Simulation summary

formula & symmetry & theory & remark & E_mix (ref. ScCu₄Sn and ScAu₄Sn, both F-43m) [meV atom⁻¹] \\
\hline
Sc-Cu-Au-Sn compound ScCu₂Au₂Sn & Imm2 & r²SCAN+SOC & doubtful: the cell and its end members may not have kept one structure & -53.37 \\